Calculated properties

| Compound | Space group | Case | Method | Remark | Result |
|---|---|---|---|---|---|
| β-Ga2O3 (C2/m) with Bi on 1.67% of the Ga sites (6.3×10²⁰ cm⁻³) | - | periodic array of neutral dopants, site beside 6 O, at the undoped r2SCAN lattice, no spin-orbit coupling | TASK on r2SCAN geometries | not checked against measurements | shift of the valence band edge on doping (aligned at the host's cores) -0.003 eV; spectral weight kept by the valence band edge 96 %; share of the valence band edge on Bi 0.1 %; shift of the conduction band edge on doping (aligned at the host's cores) 0.139 eV; spectral weight kept by the conduction band edge 90 %; share of the conduction band edge on Bi 1.2 % |
| cluster of 6 Mn atoms on the bare GaAs(110) surface | - | lowest form found, unreacted with the surface | HSE06+D3(BJ)//r2SCAN+rVV10 | the same calculation in r2SCAN+rVV10 missed its lab check; a larger cell may hold a lower, longer shape; rests on an intact structure that is metastable against reacting with the surface; its magnetic state differs between methods; the flat form isn't level | binding energy per atom against isolated adatoms (positive if bound) 0.18 eV; binding energy per atom against free atoms (positive if bound) 2.27 eV |
| SiH3Cl adsorbed on the clean m-HfO2(-111) surface | - | coverage 0.76 per nm², intact | r2SCAN+rVV10 | partly dissociated, with a bond stretched by over 18%; at best metastable, as a reacted form is lower in r2SCAN+rVV10 | net Bader charge on the adsorbate 0.27 e; vacuum level shift on adsorption 0.51 eV |
| a-In–Ga–Zn–O with cation ratio In:Ga:Zn = 2:1:3 | - | O atom (bonded to 1 In, 1 Ga and 2 Zn at 1.94 to 2.14 Å), defect-free, quenched sample 6 | r2SCAN with semicore states | such values missed their lab check; a learned potential made the glass; the sign means little, as η is near 1 | quadrupole coupling C_Q of ¹⁷O 3.99 MHz |
| β-ZrF4(100) with one added ZrF4 unit | - | ligand transfer F* + AlCl(CH3)2 → Cl* + AlF(CH3)2, which hands Cl to the added Zr atom (originally bonded to 6 F; already with 2 Cl in place of as many F), 1.54 nm² cell | r2SCAN+rVV10 | this method missed its lab check on barriers; a higher saddle may lie on the way; a lower path may exist; the barrier may be largely the molecule's release from another site | activation barrier (from the adsorbed state) 1.24 eV; transition-state energy (relative to the separated reactants) -0.51 eV; reverse barrier (from the adsorbed products) 0.44 eV; overall barrier (largest rise from any state to a later one, desorption included) 1.94 eV |
| zinc-blende SiC | - | Pt_i, charge +2, no free-carrier scattering, 1e20 defects/cm³ | r2SCAN + T-matrix and Boltzmann transport | this method missed its lab check on dopants that give free carriers; the defect's scattering is probably a little low | mean phonon-defect scattering rate from the force-constant change alone (2 THz) 0.29 ns⁻¹; mean phonon-defect scattering rate from the force-constant change alone (3 THz) 1.7 ns⁻¹; mean phonon-defect scattering rate from the force-constant change alone (4 THz) 6.7 ns⁻¹; mean phonon-defect scattering rate from the force-constant change alone (6 THz) 67 ns⁻¹; mean phonon-defect scattering rate from the force-constant change alone (8 THz) 190 ns⁻¹; mean phonon-defect scattering rate from the force-constant change alone (12 THz) 140 ns⁻¹ |
| gas-phase reaction HfI4 + CH3SH → Hf(CH3S)I3 + HI | - | - | r2SCAN-D4//ωB97X-D3(BJ) | the same calculation in ωB97M-V missed its lab check on transition metals' reaction enthalpies | reaction enthalpy at 298 K 45.2 kJ/mol |
| thermal ALD of Cu on Cu(111) from Cu(P(CH3)3)Cp, then chd | - | doses: 10 Pa for 2 s then 100 Pa for 10 s, with 5 s purges, chd: 1,3-cyclohexadiene | a mean-field microkinetic model on rev-vdW-DF2 (worse than guessing on published processes) | this model missed its lab check; the precursor already loosens a ligand as it lands; the model has no sink for the precursor's carbon, so any that stays limits growth; no sign that the precursor is stable; the precursor may go on decomposing, so the real window may end far lower; the film may be impure | highest temperature of the ALD window (scanned from 50 to 400 °C) 400 °C |
| Ge4Se3S | P-1 | Na on Ge's site, an ordered alloy, on the 2i site with 1 S + 2 Se neighbours at a mean 2.53 Å | r2SCAN+rVV10 with HSE06 band edges | this method missed its lab check | highest stable charge 0.00 e; lowest stable charge -1 e |
| low-cristobalite SiO2(101) (single-silanol coverage: 4.9 nm⁻²) | - | gain peak (mostly the C-H stretch of CH bonded to two C and Hf; the higher in wavenumber of 2 such) in the infrared difference spectrum (after less before, reacting groups only, field normal to the surface, 20 cm-1 line width) of the step O-H* + HfCp2Cl2 → O-Hf(C5H5)2Cl* + HCl, 1.6 nm² cell | r2SCAN+rVV10 | such values missed their lab check in r2SCAN+rVV10; the product may have lower forms | harmonic wavenumber 3255 cm-1 |
| amorphous ZrO2 network | - | reaction Zr-O + HBr → Zr-Br + H-O of one molecule with one Zr-O bond, lowest found in a search over such bonds | r2SCAN on r2SCAN+rVV10 geometries | the same calculation in r2SCAN+rVV10 missed its lab check on reaction energies; a learned potential made the glass; the search is unsure in glasses with a metal; the attacked bond doesn't fully break | reaction energy (from the free gas and the empty glass, negative if favourable) -0.02 eV |
| wurtzite ZnO with Ca on 25% of the cation sites | - | (0001) film at -3% biaxial strain, one quasi-random Zn36Ca12O48 cell, lowest unconstrained path found for polarization reversal in 48 formula units | HSE06 on r2SCAN+rVV10 geometries | not checked against measurements | switching barrier 46.0 meV per formula unit |
| sapphire (Al2O3) | - | Pt_Al, charge 0, spin 1/2, about C1 symmetry | DFT-HSE06 | - | net spin on all the Al atoms 0.00 electrons; net spin on all the O atoms 0.38 electrons; net spin on all the Pt atoms 0.62 electrons |
| Hf0.5Zr0.5O2 (Pca2₁) | - | (011) film at -2% biaxial strain, one quasi-random Hf16Zr16O64 cell, uniform polarization reversal with oxygen crossing the cation planes, through Pbcm | HSE06 on r2SCAN+rVV10 geometries | not checked against measurements | switching barrier 166.6 meV per formula unit |
| amorphous Ga-Zn oxide (Ga:Zn = 2:1) | - | Zn atom (bonded to 4 O at 1.93 to 2.03 Å), defect-free, quenched sample 4 | LAK on r2SCAN geometries | such values missed their lab check; a learned potential made the glass | quadrupole coupling C_Q of ⁶⁷Zn -14.7 MHz |
| hafnon (HfSiO4) | - | Si_Hf-Y_Hf pair, charge 0, spin 1/2, about Cs symmetry, nucleus: O with 1 Si at 1.61 Å and 2 Hf at 2.12 to 2.27 Å, 2.7 Å from the atom with the most spin, mean of 2 alike | r2SCAN on HSE06 geometries | a lower, rearranged state exists; the sign means little, as η is near 1 | quadrupole coupling eQVzz/h of ¹⁷O 2.36 MHz |
| reaction Rh(acac)3* → Rh(CH3C(O)CC(CH3)O)(acac)2* + H* on Al/Rh-terminated RhAl(110) | - | acac: acetylacetonate | harmonic transition-state theory on r2SCAN+rVV10//rev-vdW-DF2 | the same calculation in rev-vdW-DF2 missed its lab check on barriers; the barrier may be far too high, as the path may not begin at the reactant's lowest pose | log10 of the forward rate constant in s⁻¹ (200 °C) 0.8; log10 of the forward rate constant in s⁻¹ (300 °C) 3.0; log10 of the forward rate constant in s⁻¹ (400 °C) 4.6; log10 of the reaction probability per collision from the gas (300 °C) -1.4 |
| amorphous Si3N4 surface terminated with 4.3 NH2 and 4.3 NH per nm² | - | etch step (*N)2SiF2 + HCl(g) → (*N)SiClF2 + *NH (HCl breaking the Si-N back bond; once the site has reacted with 1 HF), at the Si that starts bonded to F at 1.59, F at 1.61, N at 1.73 and N at 1.75 Å, whose 1.73 Å bond breaks, 1.16 nm² cell | transition-state theory on rev-vdW-DF2//r2SCAN+rVV10 | r2SCAN+rVV10 missed its lab check on barriers; a higher saddle may lie on the way; a proton is already shared or passed in the adsorbed state; its edge-sharing tetrahedra may be unusually reactive; one patch of a glass that a learned potential made; one site of one small amorphous model; the surface is metastable, as it has a lower form | log10 of the rate constant of crossing the barrier in s⁻¹ (from the adsorbed state, 25 °C) -16.6; log10 of the rate constant of crossing the barrier in s⁻¹ (from the adsorbed state, 250 °C) -4.3; log10 of the rate constant of crossing the barrier in s⁻¹ (from the adsorbed state, 600 °C) 2.3 |
| unfunctionalized (0001) face of hexagonal La2O3 | - | N atom (bonded to 2 H and C, and to La of the surface; donating 2 H bonds to O) of intact adsorbed aniline, coverage 0.83 per nm² | r2SCAN on r2SCAN+rVV10 geometries | a little less sure, as it converged slowly | Bader charge of N (with the core hole, counting its charge) -1.29 e; adsorbate's gain of Bader electrons with the core hole (which overstates the charge transfer) 0.16 |
| amorphous Ga-Zn oxide (Ga:Zn = 1:1) | - | O atom (neighbours Ga at 1.84 Å (which has 3 O), Ga at 1.87 Å (4 O), Zn at 2.09 Å (4 O); 2.07 Å from the defect) at an O vacancy holding one H (charge +1; as H on metal; the missing O was bonded to 2 Ga and 1 Zn; nearest metals Ga at 1.5 Å, Ga at 2.1 Å, Zn at 2.3 Å, Ga at 3.3 Å and Ga at 3.4 Å) | LAK on r2SCAN geometries | such values missed their lab check; a learned potential made the glass | quadrupole coupling C_Q of ¹⁷O 5.85 MHz; field-gradient asymmetry η 0.16 |
| reaction Ru(cyclo[C(CHCH3)CHCHCHCH])(EtCp)* → Ru(EtCp)* + cyclo[C(CHCH3)CHCHCHCH]* on Ru(0001) | - | - | harmonic transition-state theory on optB88-vdW//rev-vdW-DF2 | the same calculation in rev-vdW-DF2 missed its lab check on barriers; an adsorbate's ring lies on the surface, and has nearly left its metal | log10 of the forward rate constant in s⁻¹ (200 °C) 12.5; log10 of the forward rate constant in s⁻¹ (300 °C) 12.7; log10 of the forward rate constant in s⁻¹ (400 °C) 12.8 |
| interstitial Cu in amorphous HfAl2O5 | - | charge +1, mean over cells | DFT-r2SCAN | a learned potential made the glass | Bader charge of Cu (at the transition state of migration) 0.60 e; net spin moment (at the transition state of migration) 0.0 μB; distance from Cu to its nearest atom (at the transition state of migration) 1.94 Å; strain energy of the glass (at the transition state of migration) 1.02 eV |
| sixfold-coordinated site on the α-AlF3 (01-12) surface | - | reaction AlI* + F* + SiI4(g) → AlI2* + SiFI3(g) at a top Al atom (originally bonded to 6 F), 1.92 nm² cell | HSE06-D3(BJ)//r2SCAN+rVV10 | not checked against measurements; a state may be metastable | reaction energy of the ligand's uptake 0.49 eV |
| transition state of the gas-phase oxidative addition Pt(CH3)2(cod) + HF → PtH(CH3)2(cod)F | - | singlet path; cod: 1,5-cyclooctadiene | ωB97X-D3(BJ) | - | magnitude of the imaginary frequency 1118 cm-1; total Hirshfeld charge on the first reactant's atoms 0.26 e |
| N on Ge's site with added H near the interface of pseudomorphic Si0.5Ge0.5 on Si(001) | - | 3.1 Å into the Si0.5Ge0.5 from interface 1 | DFT-r2SCAN | one site in one model; the passivant doesn't stay bonded at the defect; the same calculation in HSE06 missed its lab check | transition level above valence band of Si0.5Ge0.5 (0/-1) 0.25 eV |
| reaction SiClN(C(CH3)(NCH3))(CH3)* → Me-amd* + SiCl* on Sc/Si-terminated ScSi(010) (axes c < a < b) | - | Me-amd: N,N'-dimethylacetamidinate | harmonic transition-state theory on rev-vdW-DF2 | this method missed its lab check on barriers; the barrier may be far too high, as the path may not begin at the reactant's lowest pose | log10 of the forward rate constant in s⁻¹ (200 °C) 6.6; log10 of the forward rate constant in s⁻¹ (300 °C) 7.8; log10 of the forward rate constant in s⁻¹ (400 °C) 8.6 |
| wurtzite AlN | P63mc | B_Al-Zr_Al pair, charge 0, spin 1/2, about C1 symmetry, nucleus: Al with 4 N at 1.87 to 1.91 Å, 3.03 Å from the atom with the most spin | DFT-HSE06 | the isotropic part lacks core polarization | isotropic ²⁷Al hyperfine coupling a 38.1 MHz; axial ²⁷Al hyperfine coupling b (A∥ = a + 2b) 0.41 MHz |
| heavily doped ZnTe (F-43m) with 1.56% substitution of Te by P ([P] = 2.8×10²⁰ cm⁻³) | - | periodic array of neutral dopants, at the undoped r2SCAN+rVV10 lattice, no spin-orbit coupling | DFT-r2SCAN | the same calculation in HSE06 missed its lab check | rise of the absorption edge 0.174 eV; optical effective mass of the holes 0.520 m_e; unscreened plasma energy 0.858 eV |
| a-In–Ga–Zn–O with cation ratio In:Ga:Zn = 3:2:1 | - | In atom (bonded to 5 O; 3.59 Å from the defect) at an O vacancy (charge 0; the missing O was bonded to 1 In, 1 Ga and 2 Zn; nearest metals In at 1.7 Å, Zn at 1.9 Å, Zn at 2.2 Å, Ga at 2.6 Å and In at 3.6 Å) | DFT-r2SCAN | such values missed their lab check, which had only other elements; a learned potential made the glass; includes a lasting rearrangement of the glass | quadrupole coupling C_Q of ¹¹⁵In -186 MHz; field-gradient asymmetry η 0.65 |
| c-Si | - | Sb_Si-N_i pair, in its lowest form at each charge | DD-r2SCAN | - | lowest principal value of the elastic dipole (positive if it expands the crystal) (charge 0) 7.6 eV; middle principal value of the elastic dipole (positive if it expands the crystal) (charge 0) 8.4 eV; highest principal value of the elastic dipole (positive if it expands the crystal) (charge 0) 19.2 eV |
| perovskite BaZrO3 with 1 W for Zr and 1 Ba vacancy in 8 formula units | - | lowest arrangement found, stress-free, space group R3m, pseudocubic axes a ≤ b ≤ c | r2SCAN+rVV10 | this method missed its lab check | soft-mode frequency along a 120 cm-1; soft-mode frequency along b 120 cm-1; soft-mode frequency along c 120 cm-1; soft-mode share of the ionic permittivity along a 0.14; soft-mode share of the ionic permittivity along b 0.14; soft-mode share of the ionic permittivity along c 0.14 |
| CH3OH* → CH3O* + H* on Cp-precovered Rh(111) (1.9 Cp/nm²) | - | 1.57 nm² cell | rev-vdW-DF2 | - | O-H distance in the transition state (breaking bond) 1.52 Å; magnitude of the transition state's imaginary frequency (rigid slab) 558 cm-1; net Bader charge on the adsorbate in the transition state -0.32 e; zero-point correction to the forward barrier -0.19 eV |